Computed values

Ta₂Cr₃NbC₆ (Pmmm, no. 47) was studied in rSCAN, where its net spin moment equals 0.40 Bohr magnetons per atom.
The Br_Se defect (site 3 of 3) in Ta₂SSe₃ (P3m1, no. 156) (1/12 substitution) was studied in r2SCAN+D3(BJ), where its unit-cell edge length a equals 3.413 Å, its c equals 12.69 Å, its ⟨d⟩ from the doped site to its 3 NNs equals 2.717 Å and its ΔV_atom/V_atom equals 0.486 %.
A neutral B interstitial in TaNbC2 (P-6m2) (48-atom cell) was studied in DFT-LDA, where its largest atomic shift in the host crystal equals 0.512 Å.
The As_S defect (site 1 of 4) in NbW₂MoS₈ (P6̄m2, no. 187) (1/24 substitution) was studied in DFT-LDA (remark: doubtful: it includes the strain energy of another functional's geometry), where its ΔE_sub equals 2.22 eV.
alpha-quartz SiO2 (P3121) was studied in HSE06@PBE, where its computed band-gap energy equals 7.44 eV. When SiO2 (P3121) is measured, the band gap is 9.0 eV (quartz, approximate).
AlGa₃As₃Sb (Pmm2, no. 25) was studied in rSCAN (remark: doubtful), where its electron effective mass equals 0.15 m₀.
The As_C defect (site 6 of 6) in ZrSiC₂ (P3m1, no. 156) (1/18 substitution) was studied in DFT (PBE) (remark: doubtful: it includes the strain energy of another functional's geometry), where its ΔE_sub equals -0.48 eV.
The (010) face of TiNbO₄ (Cmmm, no. 65) (10.1 Å thick film) was studied in DFT (PBE), where its average DOS within approximately ±0.2 eV of the Fermi level equals 0.565 states/eV per atom.
Within DFT (PBE), the Cd_Ga defect (site 1 of 3) in InGa₃Al₂As₆ (P3m1, no. 156) (1/12 substitution) is found to have a unit-cell edge length a of 4.120 Å, a c of 20.29 Å, a ⟨d⟩ from the doped site to its 4 NNs of 2.615 Å and a ΔV_atom/V_atom of 0.635 %.
Within r2SCAN meta-GGA, the (112̄0) face of CoAgCu₂ (P6̄m2, no. 187) (7.8 Å thick film) (remark: doubtful: it includes the strain energy of another functional's geometry) is found to have a specific surface energy of 1.34 J/m^2.
The (101̄0) face of Ti₃CN₂ (P3̄m1, no. 164) (7.8 Å thick film) was studied in revPBE (remark: doubtful: it includes the strain energy of another functional's geometry), where its specific surface energy equals 2.97 J/m^2.
Within r2SCAN meta-GGA, La₃Y₃Nb₂O₁₄ (Pm, no. 6) is found to have a hole effective mass (harmonic mean over directions) of 1.984 m₀.
Within DFT (PBEsol), the Zrᵢ⁰ defect in tetragonal ZrO₂ (calculated in a cell of 48 atoms) is found to have a largest atomic shift in the host crystal of 0.166 Å.
TiMoGe₂Si₂ (C2, no. 5) was studied in DFT (PBE), where its average DOS within approximately ±0.2 eV of the Fermi level equals 0.459 states/eV per atom.
Within DFT-LDA, a neutral Ga vacancy in In3GaSe2S2 (R3m) (under +2.4% of biaxial strain in the (0001) plane (on the ordered crystal's own axes), 32-atom cell, from the pure elements) (remark: doubtful: it includes the strain energy of another functional's geometry) is found to have a formation energy of 2.22 eV.
A two-dimensional structure of YCI (C2/m, no. 12) (thickness 1 layer) was studied in rev-vdW-DF2, where its heat of formation equals -1.08 eV atom⁻¹.